Q: What does ωB97M-V/SMD//B3LYP-D4 give for the second transition state in the aqueous cleavage of the Si-O bond of SiF3-OSiH3 (a cluster model of SiO2) by water (helped by HF) (3 further explicit waters, etchant at 1 mol/L, associative path; at this point: 2 H transfers)?
A: The Si-O Wiberg bond order (bond to the leaving group) is 0.67, the charge of the central Si in Knizia's intrinsic atomic orbital scheme is 2.01 e and the IAO-derived partial atomic charge on the O being displaced is -1.02 e.

Task: estimate the ωB97M-V/SMD//B3LYP-D4 result for aqueous Si(OPO(OH)2)(OSiH3)2-OSiH3 (dash indicates the target bond, before onset of attack).
Answer: Si-O Wiberg bond order (bond to the leaving group) 0.76, charge of the central Si in Knizia's intrinsic atomic orbital scheme 1.96 e, IAO-derived partial atomic charge on the O being displaced -1.01 e, HOMO level -11.178 eV and LUMO level (possibly a diffuse orbital) 0.630 eV

Q: What does ωB97M-V/SMD//B3LYP-D4 give for the second transition state in the aqueous cleavage of the Si-O bond of Si(OH)2F-OSi(OH)3 (a cluster model of SiO2) by water (3 further explicit waters, in pure water, associative path; at this point: H transfer)?
A: The Si-O Wiberg bond order (bond to the leaving group) is 0.58, the charge of the central Si in Knizia's intrinsic atomic orbital scheme is 1.93 e and the IAO-derived partial atomic charge on the O being displaced is -1.05 e.

Task: estimate the ωB97M-V/SMD//B3LYP-D4 result for the third intermediate in the aqueous cleavage of the Si-O bond of SiF3-OSi(OH)3 (a cluster model of SiO2) by water (3 further explicit waters, in pure water, associative path; at this point: adduct).
Answer: Si-O Wiberg bond order (bond to the leaving group) 0.36, charge of the central Si in Knizia's intrinsic atomic orbital scheme 2.03 e and IAO-derived partial atomic charge on the O being displaced -0.87 e

Task: estimate the ωB97M-V/SMD//B3LYP-D4 result for the second intermediate in the aqueous cleavage of the Si-O bond of Si(OH)3-OAl(OH)2(H2O) (a cluster model of a silicate of Al) by H3PO4 (3 further explicit waters, etchant at 1 mol/L, associative path; at this point: adduct).
Answer: Si-O Wiberg bond order (bond to the leaving group) 0.45, charge of the central Si in Knizia's intrinsic atomic orbital scheme 1.90 e and IAO-derived partial atomic charge on the O being displaced -0.85 e

Task: estimate the ωB97M-V/SMD//B3LYP-D4 result for the second transition state in the aqueous cleavage of the Si-O bond of Si(OSiH3)2(OH)-OSiH3 (a cluster model of SiO2) by HF with acetic acid (3 further explicit waters, etchant at 1 mol/L, its parts already together, associative path; at this point: H transfer).
Answer: Si-O Wiberg bond order (bond to the leaving group) 0.41, charge of the central Si in Knizia's intrinsic atomic orbital scheme 1.92 e and IAO-derived partial atomic charge on the O being displaced -0.89 e

Q: What does ωB97M-V/SMD//B3LYP-D4 give for the second transition state in the aqueous cleavage of the Si-O bond of Si(OSiH3)(OH)2-OSiH3 (a cluster model of SiO2) by water (helped by NH4⁺) (3 further explicit waters, etchant at 1 mol/L, associative path; at this point: H transfer)?
A: The Si-O Wiberg bond order (bond to the leaving group) is 0.55, the charge of the central Si in Knizia's intrinsic atomic orbital scheme is 1.86 e and the IAO-derived partial atomic charge on the O being displaced is -1.01 e.

Q: What does ωB97M-V/SMD//B3LYP-D4 give for the first transition state in the aqueous cleavage of the Si-O bond of Si(CH3)3-OSi(CH3)2(OSi(CH3)3) by OH⁻ (3 further explicit waters, etchant at 1 mol/L, associative path; at this point: Si-O forms)?
A: The Si-O Wiberg bond order (bond to the leaving group) is 0.56, the charge of the central Si in Knizia's intrinsic atomic orbital scheme is 1.52 e, the IAO-derived partial atomic charge on the O being displaced is -1.03 e and the forming-bond Si–O Wiberg index is 0.27.